Task: estimate the RPBE//r2SCAN+rVV10 result for the reaction O-Mn(iPr-amd)* + H2 → O-MnH* + HiPr-amd (co-reactant's ligand exchange; following O-H* + Mn(iPr-amd)2 → O-Mn(iPr-amd)* + HiPr-amd; the grafted Mn is bonded to one O and one OH of the surface; iPr-amd = N,N'-diisopropylacetamidinato) on α-cristobalite SiO2(101) with 4.9 single silanols per nm² (1.63 nm² cell) (remark: r2SCAN+rVV10 missed its lab check on barriers; a lower path may exist).
Answer: ΔE‡ (from the adsorbed state) 0.92 eV, energy of the transition state above the separated reactants 0.96 eV, ΔE‡_rev (adsorbed products) 0.81 eV and max(Ej − Ei) over all states i and later states j of the reaction path, including the desorbed state 0.96 eV